DFT results

GaAs (gallium arsenide) in F-43m, cubic, Te substituting for As at the Ga core of a 30° Shockley partial, Burgers vector 1/6⟨112⟩, line along ⟨110⟩, glide plane (111), core structure: glide set, with its core atoms paired along the line, one defect per 16.0 Å of line | r²SCAN | distance from Te to its nearest atom (at the core, charge +1) 2.7 Å | Löwdin charge of Te (at the core, charge +1) 0.25 e | distance of its best site from the core's centre (charge +1) 2.0 Å | excess Voronoi volume of its best site in the clean core (charge +1) 9.2 %